DFT results

the ligand-exchange pathway from WO2Cl2 + AlI3 to WO2ClI + AlClI2 in the gas phase was studied in ωB97X-D3(BJ), where its length of the new tungsten–iodine bond in the first reaction product equals 2.58 Å, its Mayer bond index for the W-I bond formed in the first product equals 1.13 and its Hirshfeld stockholder charge on the first product's tungsten atom equals 0.70 e.